DFT results

| formula | space group | system | functional | remark | result | observed |
|---|---|---|---|---|---|---|
| Ni2AuCu | Cmmm | - | PET-OMat-S (machine-learned potential) | without LO-TO splitting | highest Γ-point phonon frequency 260 cm-1 | - |
| mercury gallium selenide | P-42m, no. 111 | - | TM | - | theoretical lowest direct band-gap energy E_dir 1.107 eV | HgGa2Se4 (thiogallate, I-4): smallest direct gap = 1.95 eV (300 K, optical) |
| NaSbTe2 | P4mm, no. 99 | - | hybrid DFT (HSE06) | - | average volume per atom 32 Å^3/atom | - |
| ZnPbF6 | R-3 | +3% uniaxial strain along [1-100], other dimensions held | DFT (PBEsol) | - | lowest optical-branch frequency at the BZ center (negative for an imaginary mode) 97.50 cm-1 | - |